Within BLYP, Hf$_3$Fe$_2$In$_3$ in P31m is found to have an electronic DOS in a window of about ±0.4 eV centered on the Fermi energy of 0.786 states/eV per atom. Within WC, the $\mathrm{Pt_{Li}}$ defect (site 1 of 2) in Li$_2$MgMnF$_6$ in R3 (substitution level 1/8) is found to have a net spin magnetic moment per cell of 21 Bohr magnetons and a maximum site-projected spin moment of 4.566 Bohr magnetons.